Computed values

Calculations on V_O defect in amorphous Ga-Zn oxide, Ga/Zn = 1/5 (150-atom sample no. 7, Fermi level at the conduction band minimum, against ½O2) with HSE06 (relaxed in HSE06) (remark: a learned potential made the glass; not checked against measurements) yield a formation energy of the energetically most favourable site, charge 0 of 2.68 eV.
Calculations on V_O defect in amorphous Ga-Zn oxide, Ga/Zn = 1/1 (162-atom sample no. 3, Fermi level at the conduction band minimum, against ½O2) with DFT (r2SCAN) (remark: a learned potential made the glass; not checked against measurements) yield a formation energy of the energetically most favourable site, charge +2 of 2.88 eV and a formation energy of the energetically most favourable site, charge 0 of 3.08 eV.